Calculated properties

Within DFT (r2SCAN), Sc2MgO (R3m) is found to have a colour parameter L* of 78, an a* value of -1, a CIELAB yellow-blue coordinate b* of 5 and a C* value in CIELAB color space of 5.

Within DFT (r2SCAN), V2CrFe (Fm-3m) is found to have a colour parameter L* of 79, an a* value of -1, a CIELAB yellow-blue coordinate b* of 1 and a C* value in CIELAB color space of 2.

Within DFT (r2SCAN), Sc3Pd2Al7 (R-3m) is found to have a colour parameter L* of 77, an a* value of 0.00, a CIELAB yellow-blue coordinate b* of 0.00 and a C* value in CIELAB color space of 1.

VCrMnGa (F-43m) was studied in DFT (r2SCAN), where its colour parameter L* equals 76, its a* value equals 0.00, its CIELAB yellow-blue coordinate b* equals -5 and its C* value in CIELAB color space equals 5.

La6Sb3P2Se (C2/m) was studied in r2SCAN+rVV10, where its colour parameter L* equals 63, its a* value equals 0.00, its CIELAB yellow-blue coordinate b* equals -5 and its C* value in CIELAB color space equals 5.

Ca2Au6Si3 (P-62m) was studied in DFT (r2SCAN), where its colour parameter L* equals 81, its a* value equals 0.00, its CIELAB yellow-blue coordinate b* equals 8 and its C* value in CIELAB color space equals 8.

Within DFT (r2SCAN), Mg2Pd8Ga (C2/m) is found to have a colour parameter L* of 81, an a* value of 0.00, a CIELAB yellow-blue coordinate b* of 4 and a C* value in CIELAB color space of 4.

La6In5Sb (Immm) was studied in DFT (r2SCAN), where its colour parameter L* equals 81, its a* value equals 0.00, its CIELAB yellow-blue coordinate b* equals 6 and its C* value in CIELAB color space equals 6.

Ag3AuZn (C2/m) was studied in DFT (r2SCAN), where its colour parameter L* equals 94, its a* value equals -2, its CIELAB yellow-blue coordinate b* equals 15 and its C* value in CIELAB color space equals 15.

Hg3PF6 (P-31m) was studied in DFT (r2SCAN), where its colour parameter L* equals 85, its a* value equals 0.00, its CIELAB yellow-blue coordinate b* equals 2 and its C* value in CIELAB color space equals 2.

Within r2SCAN+U, Sr4MgFe3O12 (Im-3m) is found to have a colour parameter L* of 59, an a* value of -1, a CIELAB yellow-blue coordinate b* of -19 and a C* value in CIELAB color space of 19.

Within DFT (r2SCAN), SrCuAs2 (Cmcm) is found to have a colour parameter L* of 70, an a* value of 4, a CIELAB yellow-blue coordinate b* of 8 and a C* value in CIELAB color space of 9.